{"compound": "m-hafnium dioxide", "system": "pair made of a substitutional S impurity at the O site and a substitutional Si impurity at the Hf site", "method": "HSE06 hybrid DFT", "remark": "the host may rearrange around S_O–Si_Hf(+8); S_O–Si_Hf(+8) may not be converged; a level of S_O–Si_Hf may be missing", "metastable (8+/7+) CTL above the VBM [eV]": 1.83, "metastable (8+/7+) CTL below the CBM [eV]": 3.86}